DFT results

La2 Pt6 Zn1(0001) slab (space group P-3m1), 12.1 Å thick film
functional: r²SCAN
density of states within about 0.2 eV of the Fermi level: 0.236 states/eV per atom

Al1 Ga1 In4 Sb6 (space group P3m1), neutral vacant In site (site 1 of 4), 36 atoms/cell
functional: HSE
computed gap between filled and empty levels: 0.000 eV

KGdTe4 (space group P4/nbm), (100) surface, 10.1 Å film
functional: PET-OMat-S+D3(BJ) (machine-learned potential)
surface energy: 0.6 J/m2

Bi1 In1 Mg14 (space group P-6m2), substitutional Ag impurity at the Mg site (next to 1 Bi, 1 In and 10 Mg), substitution level 1/42
functional: GGA-PBEsol
substitution energy: -0.2 eV

V5 W3 (space group Cmmm)
functional: PBEsol+DMFT
computed band gap: 0.0 eV

CePdSb (space group P63/mmc)
functional: GGA-PBEsol
transverse speed of sound in a polycrystal: 1.935 km/s
elastic Debye temperature: 226.1 K

Cd4 S4 Se3 Sn4 Te1 (space group Fmm2)
functional: r²SCAN
hole mass (harmonic mean over directions): 0.408 m_e
energy of mixing from SnCdSSe and SnCdSTe in the Pmmn structure: 2.426 meV/atom

As1 B5 N3 P1 (space group Imm2), neutral B-on-N antisite defect (site 1 of 3), 50 atoms/cell
functional: r²SCAN
mean outward shift of the defect site's first shell of neighbours: 0.037 Å
largest shift of a host atom: 0.112 Å

As2 Ca2 Ra1(10-11) slab (space group P-3m1), 11.2 Å thick film
functional: vdW-DF-cx
ionization energy: 3.3 eV

Ba1 La2 Mn2 O7 (space group I4/mmm), neutral Ba-on-La antisite defect, 24 atoms/cell
functional: r2SCAN+rVV10
density of states within about 0.4 eV of the Fermi level: 0.089 states/eV per atom
spin polarisation near the Fermi level: 99.97 %
net spin moment of the cell: 15 μB
largest spin moment on one atom: 3.449 μB

Al3 Cu1 Nd1 (space group I4mm)
functional: GGA-PBEsol
net moment: 0.7 μB/atom

La2Au4Ga3Si (space group P-4m2)
functional: SOGGA11
density of states within about 0.4 eV of the Fermi level: 0.491 states/eV per atom

Ge6 Mg5 O24 Zn7 (space group P1)
functional: r²SCAN
volume: 13 Å³/atom

Al2 Cu3 Y1 (space group Cmmm)
functional: N12
density of states within about 0.4 eV of the Fermi level: 0.401 states/eV per atom

Bi1 Cl1 F2 (space group Cmcm)
functional: optB86b-vdW
remark: doubtful: it includes the strain energy of another functional's geometry
energy of formation: -2.1 eV/atom

BaCuAs (space group I41md)
functional: r2SCAN+D3(BJ)+SOC
remark: doubtful: the gap is so narrow that the bands may be inverted
hole mass (harmonic mean over directions): 0.367 m_e

As1 Bi1 K2 Mg2 (space group P4mm)
functional: GGA-PBEsol
shear modulus (Hill average): 16.15 GPa
Young's modulus (Hill average): 39.70 GPa
elastic constant C11: 58.06 GPa
elastic constant C12: 7.59 GPa
elastic constant C13: 13.59 GPa
elastic constant C33: 36.85 GPa

As3 Te1 Y4 (space group Pmmm)
functional: HSE12s
density of states within about 0.4 eV of the Fermi level: 0.213 states/eV per atom

As1 Fe1 Mn1(10-10) slab (space group P-62m), 5.4 Å thick film
functional: r²SCAN
surface energy: 1.3 J/m2

As4 Ga2 In3 P1(010) slab (space group Cm), 4.2 Å thick film
functional: HSE
electron affinity: 3.4 eV

Cl6 Ge1 K1 V1 (space group P312)
functional: PET-OMat-S (machine-learned potential)
volume: 29 Å³/atom

Al2 Ga3 N6 Sc1 (space group R3), neutral Ga self-interstitial, 48 atoms/cell
functional: GGA-PBEsol
remark: doubtful: the moment doesn't fit the electron count, so bands are partly filled on this k-mesh
computed widest gap near the Fermi level: 1.192 eV
computed gap between filled and empty levels: 0.000 eV

Al1 In1 Te3 (space group Cc)
functional: BLYP+D3(BJ)
computed widest gap near the Fermi level: 0.872 eV
computed gap between filled and empty levels: 0.872 eV

BaGa2Al4 (space group Cmmm), (110) surface, 8.6 Å film
functional: MACE-MPA-0 (machine-learned potential)
surface energy: 0.5 J/m2